Simulation summary

Cs$_{2}$Ge$_{2}$S$_{5}$ (space group C2/c, #15), neutral sulfur-site vacancy ($\mathrm{V_{S}}$) | r²SCAN+rVV10 | change of the net moment by a vacancy 0.00 μB
MgMnSi$_{2}$O$_{6}$ (space group C2/c, #15), neutral oxygen-site vacancy ($\mathrm{V_{O}}$) | r²SCAN+U | change of the net moment by a vacancy 0.00 μB
Tm$_{2}$AlTe (space group Cmcm, #63), neutral aluminum-site vacancy ($\mathrm{V_{Al}}$) | DFT-r2SCAN (remark: 4f moments left out) | change of the net moment by a vacancy 0.00 μB
Ge5Te6 (space group R-3m), neutral Te vacancy | r²SCAN+D4 | change of the net moment by a vacancy 0.00 μB